Simulation summary

r²SCAN+rVV10 gives La4SiO2 [Cmcm] a shear modulus of 43 GPa and a Young's modulus of 110 GPa.
r²SCAN+rVV10 predicts that SrSnSb2 [R-3m] has a shear modulus of 13 GPa and a Young's modulus of 35 GPa.
DFT-r2SCAN gives Mg4In2N [I41/amd] a shear modulus of 50 GPa and a Young's modulus of 119 GPa.
DFT-r2SCAN predicts that SrGa4O7 [C2/c] has a shear modulus of 37 GPa and a Young's modulus of 100 GPa.